Computed values

compound; space group; system; method; remark; result
rock-salt ZrC; No. 225; -; r2SCAN; -; density of states within about 0.2 eV of the Fermi energy 0.133 states/eV per atom
WTaIr₂Co₄; No. 38; -; r2SCAN; -; "density of states within about 0.2 eV of the Fermi energy 0.383 states/eV per atom; spin polarization near the Fermi level -18.51 %; largest single-site spin moment (m_max) 1.131 μB"
ZrMoCoSi₂; No. 119; +1% biaxial strain in the (001) plane; PBEsol; -; "density of states within about 0.2 eV of the Fermi energy 1.041 states/eV per atom; spin polarization near the Fermi level -25.17 %; largest single-site spin moment (m_max) 0.649 μB; E_strained − E_unstrained 1.836 meV atom⁻¹; average in-plane stress (tensile positive) 1.745 GPa"
B₄N₃As; No. 25; -; PBE+D4; -; density of states within about 0.2 eV of the Fermi energy 0.044 states/eV per atom
TiSi; No. 65; +2% uniaxial strain along [100]; rSCAN; -; density of states within about 0.2 eV of the Fermi energy 0.506 states/eV per atom
Mg₄Ag₃Au; No. 229; -1.5% biaxial strain in the (001) plane; r2SCAN; -; density of states within about 0.2 eV of the Fermi energy 0.275 states/eV per atom
PbSiGe₆; No. 38; +1.6% uniaxial strain along [010]; SCAN; doubtful: the k-mesh, or the interpolation on it, may be too coarse; density of states within about 0.2 eV of the Fermi energy 0.082 states/eV per atom
TaWSi₂; No. 47; at 3 GPa; r2SCAN+rVV10; -; "density of states within about 0.2 eV of the Fermi energy 0.466 states/eV per atom; average electron speed at the Fermi level 7.314 10⁵ m/s"
In₂ScAlO₆; No. 123; on the lattice of La2ScAlO6; PBE; -; density of states within about 0.2 eV of the Fermi energy 0.373 states/eV per atom
ordered SnSi₁.₅Ge₁.₅C; No. 160; -1.2% biaxial strain in the (0001) plane; PBEsol; -; "density of states within about 0.2 eV of the Fermi energy 0.218 states/eV per atom; E_strained − E_unstrained 2.938 meV atom⁻¹; average in-plane stress (tensile positive) -1.787 GPa"
TaVN₂; No. 123; at 5 GPa; PBEsol; -; "density of states within about 0.2 eV of the Fermi energy 0.713 states/eV per atom; average electron speed at the Fermi level 4.996 10⁵ m/s"
NiCu; No. 65; -; PBEsol; doubtful; density of states within about 0.2 eV of the Fermi energy 0.863 states/eV per atom